We ran r²SCAN on TaW3Ag(010) surface (Cm) (4.6 Å thick film) (remark: doubtful: it includes the strain energy of another functional's geometry) and found that its surface energy is 2.51 J/m2.